First-principles data

compound & space group & case & method & remark & average outward displacement of the defect's nearest neighbors [Å] & maximum change in position of a host atom [Å] \\
\hline
ordered Hf₀.₇₅Zr₀.₂₅N & Pm-3m & Va_N⁰ center (next to 4 Hf and 2 Zr), 32-atom cell & r²SCAN & - & -0.022 & 0.084 \\
MnPtFe₆ & P4/mmm & Va_Pt⁰ center, 32-atom cell & PBEsol & doubtful & -0.075 & 0.173 \\
ordered Ge₁.₅Si₁.₅N₄ & R-3m & Va_N⁰ center (next to 1 Ge and 3 Si), 28-atom cell & PBEsol & - & 0.013 & 0.136 \\
VTaNbC3 & P3m1 & neutral V-on-Nb antisite, 24-atom cell & r²SCAN & - & -0.045 & 0.123 \\
ZrMoN₂ & P-6m2 & Va_N⁰ center (next to 3 Mo and 2 Zr), 32-atom cell & PBEsol & - & 0.079 & 0.136 \\
TaNbCN & P3m1 & Va_C⁰ center (next to 6 Ta), 32-atom cell & PBEsol & - & 0.021 & 0.082 \\
MgZnRh₄O₈ & F-43m & Va_O⁰ center (next to 3 Rh and 1 Zn), 28-atom cell & PBEsol & - & -0.186 & 0.428 \\
WSiC2 & R3m & neutral C vacancy (3-fold site), 28-atom cell & PBEsol & - & -0.185 & 0.486 \\
Zr₂SiGeO₈ & C2 & Ge_Zr⁰ center (site 2 of 2), 24-atom cell & r²SCAN & - & -0.046 & 0.245 \\
TaWN₂ & Imm2 & W_Ta⁰ center, 32-atom cell & PBE & - & -0.001 & 0.022 \\
V₄GeS₈ & I-4m2 & Va_S⁰ center (4-fold site), 26-atom cell & PBE & - & 0.031 & 0.326 \\
TaTi₃N₄ & P-3m1 & Va_Ta⁰ center, 32-atom cell & PBE & - & 0.045 & 0.222 \\
ordered InP₀.₂₅As₀.₇₅ & R3m & Va_As⁰ center (site 3 of 3), 32-atom cell & r²SCAN & - & -0.171 & 0.306 \\
GaAlPSb & R3m & Va_Ga⁰ center, 28-atom cell & PBE & - & -0.344 & 0.446 \\
ZrTiN2 & R-3m & neutral Ti vacancy, 28-atom cell & r²SCAN & - & 0.120 & 0.127 \\
ReNCl₄ & I4 & Cl_N⁰ center, 24-atom cell & rev-vdW-DF2 & - & 0.495 & 0.588 \\
Ru₃Rh & P-6m2 & Ru_Rh⁰ center, 36-atom cell & r²SCAN & - & -0.013 & 0.015 \\
ordered Sn₀.₁Si₀.₄Ge₀.₅ & Cm & Va_Ge⁰ center (site 4 of 5), 30-atom cell & PBEsol & - & -0.600 & 1.947 \\
ZrTa2C3 & P-3m1 & neutral Zr vacancy, 24-atom cell & PBEsol & - & 0.048 & 0.075 \\
Cs2HfCl6 & Fm-3m & neutral Hf vacancy, 36-atom cell & PBEsol & - & -0.194 & 1.176 \\
TiTaC₂ & Pmm2 & Va_C⁰ center (next to 2 Ta and 4 Ti), 32-atom cell & PBE & - & 0.128 & 0.168 \\
WMo₃S₄Se₄ & Pm & Se_S⁰ center (site 2 of 4), 24-atom cell & PBE+D3(BJ) & - & 0.022 & 0.029 \\
Zn₆SSe₅ & P1 & S_Zn⁰ center (site 3 of 6), 24-atom cell & PBEsol & - & 0.104 & 0.237 \\
ordered Al₀.₇₅Ga₀.₂₅N & Pm-3m & Va_N⁰ center (next to 4 Al and 2 Ga), 32-atom cell & PBEsol & - & 0.004 & 0.151 \\